First-principles data

Within PW6B95-D3(BJ)//ωB97X-D3(BJ), gaseous Ni(N(CH3)2)(acac) (acac: acetylacetonate) (remark: the singlet is spin-contaminated, so the true gap may be twice this) is found to have an E(singlet) − E(triplet) of 29.1 kJ/mol.
gaseous Ir(SiHCl2)Cl2 was studied in ωB97M-V//ωB97X-D3(BJ) (remark: the singlet is spin-contaminated, so the true gap may be twice this; strong spin-orbit coupling is left out), where its E(singlet) − E(triplet) equals 20.2 kJ/mol.